1. β-Si<sub>3</sub>N<sub>4</sub>(0001) surface terminated with 6.0 NH<sub>2</sub> and 6.0 NH per nm², band of the wag of NH2 bonded to Hf and Si (the lower in wavenumber of 2 such; one mode per cell) at the reacting site after the step N-HfCl2(NH2)* + NH3 → N-HfCl(NH2)2* + HCl (earlier: HfCl4 binds at N-H and loses Cl as HCl, then NH3 replaces the grafted group's Cl with NH2, releasing HCl), cell area 1.5 nm²: rev-vdW-DF2 (remark: not checked against measurements; the product may have lower forms) infrared band strength per cell for out-of-plane polarisation 86 km/mol
2. SnS-structured monolayer PbSnSeTe with Sn and Te uppermost and Pb and Se lowermost, energy-minimized from a polar starting model: HSE06 on r2SCAN+rVV10 geometries (remark: not checked against measurements) calculated bandgap energy 1.02 eV
3. an extra C atom in amorphous Ta4N5, in one cell, at the most stable site, with nearby atoms Ta 2.09, Ta 2.16, Ta 2.16, Ta 2.19, Ta 2.19, Ta 2.23 Å away, without zero-point energy: RPBE on rescaled r2SCAN geometries (remark: not checked against measurements; a most stable site has a host atom moved to another place, and a lower one may have been missed; a learned potential made the glass) solution energy at the most stable site per atom, relative to diamond -0.84 eV
4. (101) α-cristobalite SiO<sub>2</sub> bearing 4.9 NH<sub>2</sub> groups per nm², etch step (*O)2SiF2 + HCl(g) → (*O)SiClF2 + *OH (HCl breaking the Si-O back bond; once the site has reacted with 1 HF), 1.63 nm² surface cell: RPBE//r2SCAN+rVV10 (remark: r2SCAN+rVV10 missed its lab check on barriers; the surface is metastable, as it has a lower form) TS energy relative to isolated reactants 1.45 eV, ΔE‡_rev (from an intermediate) 0.48 eV
5. ZrN (space group Fm-3m), (210) surface, 15.4 Å slab, with a stepped cut in a cell of 4.59 × 10.25 Å, for the N atom 1.89 Å below the outermost atom: r²SCAN (remark: r2SCAN probably overstates the clean faces' magnetism) q<sub>Bader</sub> -1.86 e, d<sub>min</sub>(N-Zr) 2.093 Å, local magnetic moment 0.00 μB
6. bare (110) face of InP, C atom (bonded to 3 H and Si; one of 3 alike) of intact adsorbed SiMe3Cl, adsorbate coverage of 0.68 per nm²: PBEsol ΔSCF on r2SCAN+rVV10 geometries (remark: its lab check passed, but had no case like this) C 1s core-level binding energy (CLBE, from the surface's pre-adsorption vacuum level, aligned to one measured peak) 289.87 eV
7. a Ge dangling bond (backed by two Si and one Ge) near the interface of SiO2 on relaxed Si0.5Ge0.5(001), 1.4 Å into the Si0.5Ge0.5 from interface 1, total charge 0, reaction: Ge-Cl + H2O → Ge-OH + HCl: r²SCAN (remark: one path at one site in one model; an end point may not be fully relaxed; the climb out of an intermediate well exceeds this barrier; more than one step, with one saddle converged; not checked against measurements) energy of the transition state relative to the final state 0.08 eV
8. the reaction Mo((CH3)3CN)2(N(CH3)2)2* → Mo((CH3)3CN)(N(CH3)2)2* + (CH3)3CN* on Mo(110) precovered with 2.3 (CH3)3CN per nm², 1.75 nm² cell: harmonic transition-state theory on rev-vdW-DF2 (remark: this method missed its lab check on clean surfaces' barriers; may be too fast, as any rise to the separated fragments isn't counted) log10(k<sub>1</sub>/s⁻¹), forward step, T = 200 °C 2.2, log10(k<sub>1</sub>/s⁻¹), forward step, T = 300 °C 4.1, log10(k<sub>1</sub>/s⁻¹), forward step, T = 400 °C 5.4
9. the aqueous conversion of [Pb(H2PO4)2(H2O)3] (roughly square pyramidal, singlet, ligand bound by 2 phosphoryl O, protonated at phosphoryl O ×4) to [Pb(H2PO4)2(H2O)] (trigonal pyramidal, singlet, ligand bound by 2 phosphoryl O, protonated at phosphoryl O ×4), balanced by liquid water; ligand, in any protonation state: phosphate: PBE0-D3(BJ)/SMD//B3LYP-D4 with no outer waters (remark: not checked against measurements) standard free energy change ΔG° at 25 °C -9.1 kJ/mol
10. CuAu-type In<sub>0.5</sub>Ga<sub>0.5</sub>As, Re<sub>Ga</sub> center, net spin moment: 1 μB for charge +1, 0 μB for charge 0: DD-r2SCAN (remark: such values missed their lab check) photoluminescence linewidth at 0 K for recombination of a conduction-band electron with the defect in charge state +1 0.09 eV, PL FWHM (0 K, hole capture, initial charge 0) 0.09 eV
11. a-In–Ga–Zn–O with cation ratio In:Ga:Zn = 5:1:6, O atom (bonded to 2 In and 2 Zn at 1.95 to 2.16 Å), melt-quench model no. 6, without defects: LAK on r2SCAN geometries (remark: such values missed their lab check; a learned potential made the glass) C_Q(¹⁷O) 1.72 MHz
12. elementary step SiH<sub>3</sub>* → SiH<sub>2</sub>* + H* on the Si-terminated (210) surface of HfSi (cell with b < c < a): RPBE//rev-vdW-DF2 activation barrier relative to the adsorbed reactant 0.25 eV